Simulation summary

- LaAl<sub>3</sub>Ge<sub>2</sub> (lanthanum aluminum germanide) in P6<sub>3</sub>/mmc, #194, neutral interstitial hydrogen atom, 48 atoms per supercell: PBEsol density of states within about 0.4 eV of the Fermi level 0.427 states/eV per atom
- Ta-W-Mo compound TaW<sub>3</sub>Mo<sub>4</sub> in Pmmm, #47: rev-vdW-DF2 density of states within about 0.4 eV of the Fermi level 0.477 states/eV per atom
- Sn₂RhZnSr(100) in #129, 4.6 Å slab: PBEsol surface energy 0.76 J/m²
- Ag-Al compound Ag<sub>7</sub>Al<sub>3</sub> in P-1, #2, (001) slab, 14.0 Å slab: r²SCAN work function 4.23 eV
- Ca-Zn-In compound CaZnIn in P-62m, #189, (10-10) slab, 6.3 Å slab: vdW-DF2 work function 3.28 eV
- ordered Ba<sub>0.25</sub>Sr<sub>0.5</sub>Ca<sub>0.25</sub>Te in P2/m, #10, chlorine on the tellurium site (next to 2 Ba, 1 Ca and 3 Sr), 1/16 substitution: r2SCAN+rVV10 calculated widest gap near the Fermi level 2.007 eV, calculated gap between filled and empty levels 0.000 eV
- SrTa4O11 in P6322, C substituting for O (site 3 of 3), 1 in 22: HSE06 substitution energy 8.61 eV
- CrCs<sub>4</sub>SeS<sub>3</sub> in Cm, #8: PET-OMat-S (machine-learned potential) shear modulus (Hill average) 5.37 GPa, Young's modulus (Hill average) 14.09 GPa, highest zone-centre vibration of the computed cell 383.3 cm⁻¹, energy of mixing from Cs4CrSe4 and Cs4CrS4 in the I-42m structure -0.051 meV/atom, Poisson's ratio (Hill average) 0.313, longitudinal speed of sound in a polycrystal 2.355 km/s
- ordered Hf<sub>0.2</sub>Ti<sub>0.8</sub>C in I4/m, #87, tantalum on the titanium site, 1/12 substitution: r2SCAN+SOC density of states within about 0.4 eV of the Fermi level 0.159 states/eV per atom
- MgCaSrAsSb in Cmc2<sub>1</sub>, #36, (100) slab, 9.0 Å slab: HSE06 electron affinity 2.84 eV
- CaRh2Si2 in I4/mmm, (100) surface, 6.1 Å film: rVV10 calculated band gap 0.00 eV
- Zr-Nb-Mn compound ZrNbMn<sub>4</sub> in F-43m, #216: PBEsol+DMFT largest lasting moment of a d shell in the paramagnet 1.127 μB, largest instantaneous moment of a d shell 2.342 μB
- L12 Pt<sub>3</sub>Cr, (311) slab, 5.8 Å slab: HSE06 work function 4.90 eV
- HfZr<sub>4</sub>Ti<sub>2</sub>N<sub>7</sub> (hafnium zirconium titanium nitride) in R3m, #160, carbon on the nitrogen site (site 2 of 7), with 14.3% carbon: PBEsol density of states within about 0.4 eV of the Fermi level 0.337 states/eV per atom
- RbKAuAs (rubidium potassium gold arsenide) in Ama2, #40, (110) slab, 4.9 Å slab: vdW-DF3-opt1 (remark: doubtful: it includes the strain energy of another functional's geometry) surface energy 0.49 J/m²
- NbAgGe2 in P4/nmm: PBEsol volume 16.4 Å³ per atom
- CaAu2AgAl2 in P-3m1, (11-20) surface, 11.1 Å film: HSE06 work function 4.22 eV
- CsHg<sub>2</sub>GaSe<sub>4</sub> (cesium mercury gallium selenide) in I222, #23: r2SCAN+SOC (remark: doubtful) hole mass (harmonic mean over directions) 1.543 m_e
- Sc<sub>6</sub>Ga<sub>2</sub>N (scandium gallium nitride) in Fm-3m, #225: PBEsol volume 18.2 Å³ per atom
- KBa3Ru2O9 in P-3m1, P substituting for O (5-fold site), 1 in 18: r²SCAN (remark: not the ground state) lattice constant a 5.892 Å, lattice constant c 8.193 Å, mean distance from the doped site to its nearest neighbour 2.121 Å, change in volume per atom 5.559 %
- SrLaCu<sub>2</sub>Sb<sub>2</sub> (strontium lanthanum copper antimonide) in P-3m1, #164, calcium on the lanthanum site, 1/4 substitution: optB88-vdW density of states within about 0.4 eV of the Fermi level 0.395 states/eV per atom
- KNa2CrO4 in I-42m, (100) surface, 14.4 Å film: HSE06 calculated band gap 2.13 eV
- PdPtGe (palladium platinum germanide) in I-4m2, #119, (100) slab, 9.9 Å slab: rMS-RPBEl density of states within about 0.2 eV of the Fermi level 0.457 states/eV per atom
- Fe-Ni compound Fe<sub>2</sub>Ni<sub>5</sub> in R-3m, #166, (11-20) slab, 3.7 Å slab: r²SCAN surface energy 2.36 J/m²